{"compound": "atomic I adsorbed on Ru(0001) precovered with 1.3 cod per nm²", "system": "1.59 nm² cell, cod: 1,5-cyclooctadiene", "method": "rev-vdW-DF2", "remark": "this method missed its lab check on clean surfaces", "adsorption energy (negative if bound) [eV]": -3.64}
{"compound": "c-In2O3", "system": "V_In-N_O complex, charge 0, spin 1, on the In site with 6 O at a mean 2.19 Å, about C1 symmetry, nucleus: In with 5 O at 2.13 to 2.17 Å and 1 N at 2.50 Å, 2.5 Å from the atom with the most spin", "method": "DFT-HSE06", "quadrupole coupling eQVzz/h of ¹¹⁵In [MHz]": 199, "field-gradient asymmetry η": 0.38, "net spin on the atom (in its Voronoi cell) [electrons]": 0.031, "net s spin on the atom (in its PAW sphere) [electrons]": 0.006, "net p spin on the atom (in its PAW sphere) [electrons]": 0.012, "net d spin on the atom (in its PAW sphere) [electrons]": 0.009}
{"compound": "gas-phase ion-pair formation e⁻ + CoCl2(NCMe) → CoCl2⁻ + MeCN⁺ + e⁻", "system": "NCMe: acetonitrile", "method": "CCSD(T)//ωB97X-D3(BJ)", "remark": "not checked against measurements", "thermochemical threshold energy at 0 K [eV]": 10.59}
{"compound": "a-SiOₓ (x = 1.75, Si40O70 model)", "system": "reaction Si-Si + HCl → Si-Cl + H-Si of one molecule with one Si-Si bond, at a 2.29 Å bond chosen as representative, where the Si under attack is bound to 3 O and 1 Si and the departing Si to 3 O and 1 Si, the latter's back bonds at 108°, 109° and 111° to the bond", "method": "r²SCAN+rVV10", "remark": "barely checked against measurements; the glass is a bond-switching model; other bonds change too; probably about 0.2 eV too low, to judge by coupled cluster on molecules", "transition-state energy (relative to the free gas and the empty glass) [eV]": 1.64, "activation barrier (from the molecule's lowest state beside the bond) [eV]": 2.07}
{"compound": "protonolysis reaction Mo(CH3O)Cl3(g) + CH3OH(g) → Mo(CH3O)2Cl2(g) + HCl(g)", "method": "PW6B95-D3(BJ)//ωB97X-D3(BJ)", "remark": "the same calculation in ωB97M-V missed its lab check on transition metals' reaction enthalpies", "reaction enthalpy at 298 K [kJ/mol]": 15.8}
{"compound": "amorphous 10:1:1 indium-gallium-zinc oxide", "system": "O atom (bonded to 3 In and 1 Ga at 1.87 to 2.56 Å), undefected host, quenched structure no. 6", "method": "LAK on r²SCAN geometries", "remark": "such values missed their lab check; a learned potential made the glass", "quadrupole coupling C_Q of ¹⁷O [MHz]": 3.15}
{"compound": "GaAl7N8", "space_group": "Cm, monoclinic", "system": "point defect Cr_i, ordered alloy", "method": "DFT-r2SCAN", "Bader charge of the Cr atom (defect charge -2) [e]": 0.53}
{"compound": "loss of one N atom from adsorbed CH2N to the Co/Si-terminated CoSi2(110) surface, leaving CH2* and N*", "method": "rev-vdW-DF2", "remark": "not checked against measurements", "reaction energy (each species adsorbed separately) [eV]": -0.22}
{"compound": "TiN", "space_group": "Fm-3m", "system": "(153) surface, unreconstructed, vicinal to Ti-ended (111), lowest-energy edge termination in PBEsol at midway chemical potentials, whose least coordinated atom is Ti with 3 neighbours, with 1 more N atom per period than the crystal and its terraces would have", "method": "RPBE on rescaled PBEsol geometries", "remark": "not checked against measurements", "surface energy (chemical potentials midway between the pure elements' limits) [J/m2]": 2.25}
{"compound": "aqueous cleavage of the Si-C bond of Si(OH)2F-CH2SiH3 (a cluster model of SiC or SiCO) by HF with H3O⁺", "system": "3 additional explicit water molecules, 1 M preassociated etchant, associative pathway", "method": "B3LYP-D4/C-PCM", "remark": "this method missed its lab check", "Gibbs energy rise at 25 °C (between the two points that set ωB97M-V's barrier) [kJ/mol]": 168.5}
{"compound": "Pd2Si", "space_group": "P-62m", "system": "C migration by the interstitial mechanism, at the highest saddle for diffusion along [001], C next to 1 Si and 4 Pd, host Si displaced off the lattice sites", "method": "DFT-r2SCAN", "Bader charge of C [e]": -1.20, "Bader volume of C [Å³]": 10.0}
{"compound": "m-HfO2(001) on a-SiO2", "system": "Hf atom (bonded to 6 O at 2.06 to 2.33 Å and 1 Si at 2.86 Å; 2.0 Å from the defect's centre; 0.9 Å into the monoclinic HfO2 from the interface) at an O vacancy (charge -1; spin moment 1 μB; 0.6 Å into the amorphous SiO2 from the interface) in a stack", "method": "PBEsol ΔSCF on HSE06 geometries", "remark": "atoms' shifts narrowly missed their lab check; one small model of the interface; the mean of any spin-split line; the frozen core made Hf's shifts 21% too large in test molecules", "core-level Hf 4f binding-energy shift (relative to the mean line inside the monoclinic HfO2 without the defect) [eV]": -1.00}
{"compound": "amorphous 3:2:1 indium-gallium-zinc oxide", "system": "In atom (bonded to 6 O; 3.96 Å from the defect) at interstitial H (charge -1; as a hydroxyl; nearest metals Ga at 2.3 Å, In at 2.3 Å, In at 2.6 Å, In at 2.9 Å and Ga at 2.9 Å)", "method": "DFT-r2SCAN", "remark": "such values missed their lab check, which had only other elements; a learned potential made the glass; it may ionize in a larger cell; metals trap two of the electrons, and in HSE06 such forms are almost never as stable as charge +1", "quadrupole coupling C_Q of ¹¹⁵In [MHz]": 215, "field-gradient asymmetry η": 0.67}
{"compound": "amorphous sp²-bonded BN", "system": "reaction B-N + HBr → B-Br + H-N of one molecule with one B-N bond, at one 1.44 Å bond picked as typical, with the attacked B bonded to 3 N, and the leaving N to 3 B at angles of 110° and 119° to the bond, in the product", "method": "r²SCAN+rVV10", "remark": "the glass is a bond-switching model", "distance from the attacked B to the leaving N [Å]": 2.61, "distance from the attacked B to the molecule's Br [Å]": 1.98, "distance from the molecule's Br to the transferred H [Å]": 2.74, "distance from the leaving N to the transferred H [Å]": 1.02}
{"compound": "GaAs", "space_group": "F-43m, cubic", "system": "H interstitial at the Ga core of the perfect 60° dislocation, Burgers vector 1/2⟨110⟩, line along ⟨110⟩, glide plane (111), core structure: glide set, with a 5/7 ring and a single period, one defect per 16.0 Å of line", "method": "DFT-r2SCAN", "remark": "not checked against measurements", "transition level above the bulk valence band (+1/-1, in the bulk) [eV]": 0.70}
{"compound": "gaseous TiCp", "system": "name: (cyclopentadienyl)titanium", "method": "G0W0@ωB97X-D3(BJ)//ωB97X-D3(BJ)", "remark": "not checked against measurements; a ground state's spin is unsure", "binding energy of occupied level 1 (counted from the highest, with levels of like energy grouped) [eV]": 5.8, "binding energy of occupied level 2 (counted from the highest, with levels of like energy grouped) [eV]": 7.3, "binding energy of occupied level 3 (counted from the highest, with levels of like energy grouped) [eV]": 7.7, "binding energy of occupied level 4 (counted from the highest, with levels of like energy grouped) [eV]": 9.3, "binding energy of occupied level 5 (counted from the highest, with levels of like energy grouped) [eV]": 13.4, "binding energy of occupied level 6 (counted from the highest, with levels of like energy grouped) [eV]": 13.6}
{"compound": "otherwise clean GaN(10-10)", "system": "reaction SiH4(g) + NH2* → NH(SiH3)* + H2(g) (exchange with a surface group; the molecule's Si atom gives one of its own H atoms to the leaving group, and takes the surface's) at a surface Ga atom, a neighbouring N bears H, 1.32 nm² cell", "method": "r²SCAN+rVV10", "remark": "not checked against measurements; other bonds change too; the reference surface relaxed to a lower form; the surface rearranged as it relaxed", "reaction energy (from the separated reactants to the separated products) [eV]": -1.45, "reaction energy (from the separated reactants to the adsorbed products, before desorption) [eV]": -1.55, "desorption energy of the gaseous product [eV]": 0.09}
{"compound": "hydroxylated rutile SnO2(110), 4.7 OH_t and 4.7 OH_b per nm²", "system": "surface O atom (bonded to H and Sn, and to Ga of the adsorbate; donating an H bond to O; 0.1 Å above the adsorbate-free surface's top heavy atom) beside the adsorbed product of the step O-H* + GaMe3 → O-GaMe2* + CH4, θ = 0.78 nm⁻²", "method": "r²SCAN+rVV10", "remark": "the product may have lower forms", "bond length O-H [Å]": 0.97, "bond length O-Sn [Å]": 2.10, "bond length O-Ga (to the adsorbate) [Å]": 2.03, "hydrogen-bond length from H to its acceptor (donated to O) [Å]": 2.20}
{"compound": "clean Al(111)", "system": "ordered monolayer of the alcohol C10H5F17O (R-OH → RO* + ½ H2, R = 1H,1H,2H,2H-perfluorodecyl), coverage 2.42 molecules nm⁻², 1 per surface cell", "method": "BEEF-vdW on rev-vdW-DF2 geometries", "remark": "not checked against measurements", "work function of the uncoated surface [eV]": 4.27}
{"compound": "a 6-atom Mg cluster on monolayer 1T-PtSe2", "system": "lowest flat-lying form", "method": "r²SCAN+rVV10", "remark": "the flat form isn't level", "shortest Mg-Mg distance within the cluster [Å]": 2.82, "shortest distance to a surface Se atom [Å]": 2.54, "net Hirshfeld spin moment on the cluster [μB]": 0.0, "adhesion energy against the free cluster frozen in this shape (positive if bound) [eV]": 5.88}
{"compound": "cubic Y2O3", "space_group": "Ia-3", "system": "F on O's site next to a vacancy of O, charge 0, spin 1/2, about C1 symmetry, nucleus: O with 4 Y at 2.22 to 2.32 Å, 4.41 Å from the atom with the most spin", "method": "DFT-HSE06", "net p spin on the atom (in its PAW sphere) [electrons]": 0.008}
{"compound": "baddeleyite (ZrO2)", "system": "Ta_Zr-Si_Zr complex, charge 0, spin 1/2, about C1 symmetry, nucleus: O with 1 Si at 1.69 Å and 2 Zr at 2.13 to 2.18 Å, 1.69 Å from the atom with the most spin", "method": "DFT-HSE06", "remark": "this charge is never the stable one", "isotropic ¹⁷O hyperfine coupling a [MHz]": -35.8, "axial ¹⁷O hyperfine coupling b (A∥ = a + 2b) [MHz]": -8.54, "quadrupole coupling eQVzz/h of ¹⁷O [MHz]": 2.42, "field-gradient asymmetry η": 0.87, "net spin on the atom (in its Voronoi cell) [electrons]": 0.051, "net s spin on the atom (in its PAW sphere) [electrons]": 0.004}
{"compound": "perovskite BaTiO3 with 2 Y for Ba and 2 Al for Ti in 8 formula units", "system": "one quasi-random cell, stress-free, space group Cm, pseudocubic axes a ≤ b ≤ c, single domain at 0 K and fixed strain", "method": "DFT-PBEsol", "remark": "the same calculation in r2SCAN+rVV10 missed its lab check; the cell is polar, so this may be a frozen ferroelectric's response; its symmetry isn't settled", "lowest principal static permittivity": 30.6, "middle principal static permittivity": 85.2, "highest principal static permittivity": 89.4}
{"compound": "bare, unpassivated (111) Cu2O", "system": "N atom (bonded to 2 C and Si) of intact adsorbed SiMe2(NMe2)2, θ = 0.81 nm⁻²", "method": "PBEsol ΔSCF on r²SCAN+rVV10 geometries", "remark": "not checked against measurements; another termination may be more stable; the surface is metastable, as it has a lower form", "core-level N 1s binding-energy shift (relative to N bonded to 2 C and Si in gaseous SiMe2(NMe2)2) [eV]": 0.28}